Within r2SCAN, SnSbF$_5$ (space group Cc) is found to have a c$_v$ at 298 K of 0.465 kJ/(kg K). Within r2SCAN, Dy$_3$NiAlS$_7$ (space group P6$_3$) is found to have a c$_v$ at 298 K of 0.339 kJ/(kg K). Within r2SCAN+U, VO$_2$ (space group C2/c) is found to have a c$_v$ at 298 K of 0.649 kJ/(kg K). Within r2SCAN, LiMnSb (space group P4/nmm) is found to have a c$_v$ at 298 K of 0.379 kJ/(kg K). Within r2SCAN+U, CoGeF6 (space group R-3) is found to have a c$_v$ at 298 K of 0.651 kJ/(kg K). Zn$_2$PdO$_4$ (space group P4$_1$22) was studied in r2SCAN, where its c$_v$ at 298 K equals 0.445 kJ/(kg K). sternbergite (AgFe$_2$S$_3$) (space group Cmce) was studied in r2SCAN, where its c$_v$ at 298 K equals 0.428 kJ/(kg K). Within r2SCAN, NaSmS$_2$ (space group R$\bar{3}$m) is found to have a c$_v$ at 298 K of 0.394 kJ/(kg K). rocksalt LiI was studied in r2SCAN+rVV10, where its c$_v$ at 298 K equals 0.358 kJ/(kg K). Within r2SCAN+U, CuCoF$_7$ (space group Imma) is found to have a c$_v$ at 298 K of 0.711 kJ/(kg K). Within r2SCAN, monoclinic SiP2O7 (space group P21/c) is found to have a c$_v$ at 298 K of 0.707 kJ/(kg K). Cu$_3$Mo$_2$O$_8$(OH)$_2$ (space group P$\bar{1}$) was studied in r2SCAN, where its c$_v$ at 298 K equals 0.543 kJ/(kg K). Within r2SCAN, Cs$_2$S$_2$O$_8$ (space group P2$_1$/c) is found to have a c$_v$ at 298 K of 0.450 kJ/(kg K). Within r2SCAN, CaAl$_2$O$_4$ (space group P2$_1$/m) is found to have a c$_v$ at 298 K of 0.756 kJ/(kg K). VOF$_3$ (space group P2$_1$/c) was studied in r2SCAN+rVV10, where its c$_v$ at 298 K equals 0.756 kJ/(kg K). Within r2SCAN+U, Rb$_2$KCrF$_6$ (space group I4/m) is found to have a c$_v$ at 298 K of 0.584 kJ/(kg K). Within r2SCAN+rVV10, BiGa2AlSe6 (space group C2/c) is found to have a c$_v$ at 298 K of 0.276 kJ/(kg K). Bi$_3$Mn$_4$O$_{12}$(NO$_3$) (space group P312) was studied in r2SCAN+U+rVV10, where its c$_v$ at 298 K equals 0.373 kJ/(kg K). CuAl$_2$Cl$_8$ (space group P2$_1$/c) was studied in r2SCAN+rVV10, where its c$_v$ at 298 K equals 0.610 kJ/(kg K). FeTi$_2$O$_2$(PO$_4$)$_2$ (space group P2$_1$/c) was studied in r2SCAN+U, where its c$_v$ at 298 K equals 0.668 kJ/(kg K). Within r2SCAN+U, Sr$_6$NiRu$_2$O$_{12}$ (space group C2/m) is found to have a c$_v$ at 298 K of 0.440 kJ/(kg K). Within r2SCAN+U, MnFeTi(PO$_4$)$_3$ (space group R3c) is found to have a c$_v$ at 298 K of 0.665 kJ/(kg K). LiGaRh4O8 (space group F-43m) was studied in r2SCAN, where its c$_v$ at 298 K equals 0.412 kJ/(kg K). NaCl-type CsI was studied in r2SCAN+rVV10, where its c$_v$ at 298 K equals 0.191 kJ/(kg K). Within r2SCAN, Cu$_2$ZnSiTe$_2$S$_2$ (space group C2) is found to have a c$_v$ at 298 K of 0.339 kJ/(kg K). Within r2SCAN+U, BaMnGaF$_7$ (space group C2/c) is found to have a c$_v$ at 298 K of 0.543 kJ/(kg K). Within r2SCAN+U, NiSi(BO3)2 (space group R-3) is found to have a c$_v$ at 298 K of 0.680 kJ/(kg K). Pb$_6$MoO$_6$(BO$_3$)$_2$ (space group Cmcm) was studied in r2SCAN+rVV10, where its c$_v$ at 298 K equals 0.258 kJ/(kg K). SrBiO$_2$(NO$_3$) (space group Cm) was studied in r2SCAN, where its c$_v$ at 298 K equals 0.370 kJ/(kg K). Within r2SCAN, Gd2Mo3O12 (space group Pba2) is found to have a c$_v$ at 298 K of 0.402 kJ/(kg K). Within r2SCAN, NaTlS$_2$ (space group R$\bar{3}$m) is found to have a c$_v$ at 298 K of 0.325 kJ/(kg K). Within r2SCAN+U, Cs$_2$FeO$_4$ (space group Pnma) is found to have a c$_v$ at 298 K of 0.367 kJ/(kg K).